{"compound": "Zr8Cr2FePt", "space_group": "C222", "method": "optPBE-vdW", "remark": "doubtful: it includes the strain energy of another functional's geometry", "energy of formation [eV/atom]": -0.14}
{"compound": "FeIr3", "space_group": "P4/mmm", "system": "calcium-for-iridium substitution (site 1 of 2), site fraction 1/24", "method": "SevenNet-0 (machine-learned potential)", "substitution energy [eV]": 0.78}
{"compound": "ZnSe (101) surface", "space_group": "P42/mnm", "system": "d_slab = 10.4 Å", "experimental value": "bulk ZnSe (F-43m): band gap = 2.58 eV (298 K)", "method": "HSEsol", "computed smallest direct gap [eV]": 2.868}
{"compound": "Sr2SbBr (11-20) surface", "space_group": "R-3m", "system": "d_slab = 4.7 Å", "method": "PBEsol", "electron affinity [eV]": 2.63}
{"compound": "FeRh2Co (100) surface", "space_group": "I-4m2", "system": "d_slab = 3.6 Å", "method": "r²SCAN", "net moment [μB/atom]": 1.85}
{"compound": "In6P2AsSb3", "space_group": "Pm", "system": "bismuth-for-antimony substitution (site 3 of 3), site fraction 1/6", "method": "HSE06", "computed gap between filled and empty levels [eV]": 0.077}
{"compound": "Y4HfN5 (110) surface", "space_group": "I4/m", "system": "d_slab = 16.0 Å", "method": "LDA", "remark": "doubtful: it includes the strain energy of another functional's geometry", "surface energy [J/m2]": 2.08}
{"compound": "L12 ScRh3 (311) surface", "system": "d_slab = 3.5 Å", "method": "PBEsol", "density of states within about 0.2 eV of the Fermi level [states/eV per atom]": 1.754}
{"compound": "TaCo6Si6", "space_group": "P6/mmm", "method": "HISS", "computed band gap [eV]": 0.00}
{"compound": "YTe2", "space_group": "P4/nmm", "method": "WC", "remark": "doubtful: it includes the strain energy of another functional's geometry", "energy of formation [eV/atom]": -1.21}
{"compound": "SrRuCoAs2", "space_group": "I-4m2", "system": "K substituting for Sr, 1 in 5", "method": "r²SCAN", "density of states within about 0.4 eV of the Fermi level [states/eV per atom]": 0.370}
{"compound": "Fe2Pt3 (010) surface", "space_group": "Fdd2", "system": "d_slab = 9.7 Å", "method": "MS-PBEl", "remark": "doubtful: the cells may differ in a second way, such as a distortion that only some of them made, so their differences needn't come from the stated change", "net moment [μB/atom]": 1.50}
{"compound": "CaCu2O4", "space_group": "Pmna", "system": "Zn substituting for Cu, 1 in 8", "method": "WC", "net spin moment of the cell [μB]": 1, "largest spin moment on one atom [μB]": 0.207}
{"compound": "ScAlNb2O8", "space_group": "Cm", "system": "neutral O vacancy (site 3 of 8), 36-atom cell", "method": "r²SCAN", "remark": "doubtful: the result may have an error that comes from the set-up or the analysis", "largest spin moment on one atom [μB]": 0.599}
{"compound": "ZrNbNiP", "space_group": "P21/m", "method": "PBEsol+DMFT", "largest lasting moment of a d shell in the paramagnet [μB]": 0.137, "largest instantaneous moment of a d shell [μB]": 1.743, "mass enhancement of the quasiparticles": 1.142}
{"compound": "Mg2Zn3S4Se", "space_group": "I-4m2", "system": "(100) surface, 5.8 Å film", "method": "r²SCAN", "surface energy [J/m2]": 0.59}
{"compound": "Na2MnBr2Cl2", "space_group": "Pmm2", "method": "PBEsol+DMFT", "largest lasting moment of a d shell in the paramagnet [μB]": 4.881, "largest instantaneous moment of a d shell [μB]": 4.893}
{"compound": "Rb2PdH4 (100) surface", "space_group": "P42/mnm", "system": "d_slab = 5.8 Å", "method": "HISS", "electron affinity [eV]": 1.00}
{"compound": "Zr2TiMoZn2", "space_group": "Cmmm", "method": "SevenNet-0 (machine-learned potential)", "volume [Å³/atom]": 17.7}
{"compound": "GeTe2 (110) surface", "space_group": "I-42d", "system": "d_slab = 8.2 Å", "method": "PET-OMAD-S+D3(BJ) (machine-learned potential)", "surface energy [J/m2]": 0.55}
{"compound": "Co6HfZrTiSi6", "space_group": "Fmm2", "method": "LDA", "remark": "doubtful: it includes the strain energy of another functional's geometry", "energy of mixing from Co6HfZr2Si6 and Co6HfTi2Si6 in the Fmmm structure [meV/atom]": 2.005}
{"compound": "rock-salt SnSe", "system": "niobium-for-tin substitution, with 12.5% niobium", "method": "HSE06", "remark": "doubtful: the moment doesn't fit the electron count, so bands are partly filled on this k-mesh", "computed gap between filled and empty levels [eV]": 0.000, "net spin moment of the cell [μB]": 2.749, "largest spin moment on one atom [μB]": 2.006}
{"compound": "HfTi2C2N (11-20) surface", "space_group": "P3m1", "system": "d_slab = 4.7 Å", "method": "PET-OMat-S (machine-learned potential)", "surface energy [J/m2]": 3.34}
{"compound": "Y3PdZn2 (110) surface", "space_group": "P4/mmm", "system": "d_slab = 7.5 Å", "method": "r²SCAN", "surface energy [J/m2]": 1.19}
{"compound": "Hf2Sb", "space_group": "I4/mmm", "system": "cadmium-for-antimony substitution, site fraction 1/16", "method": "vdW-DF2", "remark": "doubtful: it includes the strain energy of another functional's geometry", "substitution energy [eV]": 0.87}
{"compound": "FeNbF6", "space_group": "Fm-3m", "system": "neutral F vacancy, 32-atom cell, from the pure elements", "method": "r²SCAN", "defect formation energy [eV]": 5.43}
{"compound": "TiSnNbS6", "space_group": "Cm", "system": "bismuth-for-tin substitution, with 25% bismuth", "method": "v2-sregTM", "density of states within about 0.4 eV of the Fermi level [states/eV per atom]": 0.318}
{"compound": "V2MnBr6", "space_group": "C2/m", "system": "ultrathin sheet, 1 monolayer", "method": "optB86b-vdW", "remark": "not the ground state; doubtful: it includes the strain energy of another functional's geometry", "energy of formation [eV/atom]": -0.98}
{"compound": "NaMgSb", "space_group": "P4/nmm", "system": "Cd substituting for Na, 25% Cd", "method": "WC", "computed gap between filled and empty levels [eV]": 0.000}
{"compound": "Mg3Zn4S5Se2", "space_group": "R3m", "method": "HSE06", "computed widest gap near the Fermi level [eV]": 3.000, "computed gap between filled and empty levels [eV]": 3.000}
{"compound": "CaAgGe2", "space_group": "P21/m", "method": "PBEsol", "lowest optical phonon at the zone centre (negative if imaginary) [cm⁻¹]": 63.75}
{"compound": "Cd3ZnSe2Te2", "space_group": "Pmm2", "method": "HSE06", "computed widest gap near the Fermi level [eV]": 1.347, "computed gap between filled and empty levels [eV]": 1.347}